DFT results

At the r2SCAN level, C on O's site next to C on O's site in alpha-Al2O3 (R-3c) (in its lowest form at each charge) (remark: the supercell may bias an open shell's anisotropy; not checked against measurements) shows a lowest principal value of the elastic dipole (positive if it expands the crystal) (charge 0) of 1.4 eV, a middle principal value of the elastic dipole (positive if it expands the crystal) (charge 0) of 19.5 eV and a highest principal value of the elastic dipole (positive if it expands the crystal) (charge 0) of 22.2 eV. According to r2SCAN, Ag_Ga in zinc-blende gallium(III) phosphide (in its lowest form at each charge) (remark: the spin is unsure; not checked against measurements) has a lowest principal value of the elastic dipole (positive if it expands the crystal) (charge 0) of -0.5 eV, a middle principal value of the elastic dipole (positive if it expands the crystal) (charge 0) of 0.5 eV and a highest principal value of the elastic dipole (positive if it expands the crystal) (charge 0) of 6.9 eV. At the HSE06 level, the P_Si-As_Si associate in 4H-silicon carbide (in its lowest form at each charge) (remark: not checked against measurements) shows a lowest principal value of the elastic dipole (positive if it expands the crystal) (charge 0) of 2.8 eV, a middle principal value of the elastic dipole (positive if it expands the crystal) (charge 0) of 4.1 eV and a highest principal value of the elastic dipole (positive if it expands the crystal) (charge 0) of 16.4 eV. According to DD-r2SCAN, Hf on Si's site next to Si on N's site in β-Si3N4 (P63/m) (in its lowest form at each charge) (remark: the supercell may bias an open shell's anisotropy; not checked against measurements) has a lowest principal value of the elastic dipole (positive if it expands the crystal) (charge -2, Fermi level at the valence band top) of 14.9 eV, a middle principal value of the elastic dipole (positive if it expands the crystal) (charge -2, Fermi level at the valence band top) of 19.7 eV and a highest principal value of the elastic dipole (positive if it expands the crystal) (charge -2, Fermi level at the valence band top) of 39.0 eV. At the DD-r2SCAN level, the V_Ge-Sb_Ge associate in rutile germania (P42/mnm, #136) (in its lowest form at each charge) (remark: the supercell may bias an open shell's anisotropy; not checked against measurements) shows a lowest principal value of the elastic dipole (positive if it expands the crystal) (charge -2, Fermi level at the valence band top) of 11.2 eV, a middle principal value of the elastic dipole (positive if it expands the crystal) (charge -2, Fermi level at the valence band top) of 21.5 eV and a highest principal value of the elastic dipole (positive if it expands the crystal) (charge -2, Fermi level at the valence band top) of 22.7 eV. According to DD-r2SCAN, the V_Ga-Mn_Ga associate in wurtzite gallium(III) nitride (in its lowest form at each charge) (remark: the spin is unsure; not checked against measurements) has a lowest principal value of the elastic dipole (positive if it expands the crystal) (charge 0) of 0.6 eV, a middle principal value of the elastic dipole (positive if it expands the crystal) (charge 0) of 5.3 eV and a highest principal value of the elastic dipole (positive if it expands the crystal) (charge 0) of 6.7 eV. At the r2SCAN level, Zr on Si's site next to interstitial F in alpha-quartz SiO2 (P3221) (in its lowest form at each charge) (remark: not checked against measurements) shows a lowest principal value of the elastic dipole (positive if it expands the crystal) (charge -1, Fermi level at the valence band top) of 5.1 eV, a middle principal value of the elastic dipole (positive if it expands the crystal) (charge -1, Fermi level at the valence band top) of 8.4 eV and a highest principal value of the elastic dipole (positive if it expands the crystal) (charge -1, Fermi level at the valence band top) of 16.7 eV. At the r2SCAN level, Cr_B in cubic boron arsenide (in its lowest form at each charge) (remark: not checked against measurements) shows a lowest principal value of the elastic dipole (positive if it expands the crystal) (charge 0) of 9.4 eV, a middle principal value of the elastic dipole (positive if it expands the crystal) (charge 0) of 10.4 eV and a highest principal value of the elastic dipole (positive if it expands the crystal) (charge 0) of 22.0 eV. According to DD-r2SCAN, Ca on Y's site next to F on O's site in cubic Y2O3 (Ia-3) (in its lowest form at each charge) (remark: the supercell may bias an open shell's anisotropy; not checked against measurements) has a lowest principal value of the elastic dipole (positive if it expands the crystal) (charge -1, Fermi level at the valence band top) of 3.4 eV, a middle principal value of the elastic dipole (positive if it expands the crystal) (charge -1, Fermi level at the valence band top) of 5.2 eV and a highest principal value of the elastic dipole (positive if it expands the crystal) (charge -1, Fermi level at the valence band top) of 5.8 eV. At the HSE06 level, Pt_i in rutile stannic oxide (in the lowest form on its migration path) (remark: not checked against measurements) shows a lowest principal value of the elastic dipole (positive if it expands the crystal) (charge +2, Fermi level at the valence band top) of 7.8 eV, a middle principal value of the elastic dipole (positive if it expands the crystal) (charge +2, Fermi level at the valence band top) of 19.1 eV and a highest principal value of the elastic dipole (positive if it expands the crystal) (charge +2, Fermi level at the valence band top) of 28.4 eV. At the r2SCAN level, the N_O-N_O associate in HfSiO4 (hafnium orthosilicate) (I41/amd, #141) (in its lowest form at each charge) (remark: not checked against measurements) shows a lowest principal value of the elastic dipole (positive if it expands the crystal) (charge 0) of -5.1 eV, a middle principal value of the elastic dipole (positive if it expands the crystal) (charge 0) of 5.0 eV and a highest principal value of the elastic dipole (positive if it expands the crystal) (charge 0) of 9.8 eV. At the HSE06 level, the Ta_Hf-C_O associate in HfZrO4 (HZO) (Pc, #7) (an ordered alloy, in its lowest form at each charge) (remark: not checked against measurements) shows a lowest principal value of the elastic dipole (positive if it expands the crystal) (charge -3, Fermi level at the valence band top) of 6.1 eV, a middle principal value of the elastic dipole (positive if it expands the crystal) (charge -3, Fermi level at the valence band top) of 12.7 eV and a highest principal value of the elastic dipole (positive if it expands the crystal) (charge -3, Fermi level at the valence band top) of 22.8 eV.